First-principles data

When an O atom (neighbours Ga at 1.88 Å (which has 4 O), Ga at 2.03 Å (5 O), In at 2.12 Å (5 O); 2.09 Å from the defect) at an O vacancy (charge +2; the missing O was bonded to 1 In, 1 Ga and 2 Zn; nearest metals Ga at 1.9 Å, In at 2.1 Å, Zn at 2.5 Å, Zn at 2.5 Å and In at 3.7 Å) in amorphous phase of InGaZnO4 (3 K/ps quench) is calculated with DFT (r2SCAN) (remark: not checked against measurements; a learned potential made the glass; without the cell's charged background, about 0.2 eV higher per unit of positive charge; with the core hole its sign may differ), the initial-state O 1s binding-energy shift (relative to its element's mean in the defect-free film) is 0.42 eV and the initial-state O 1s binding-energy shift (relative to the same atom without the defect) is 1.07 eV.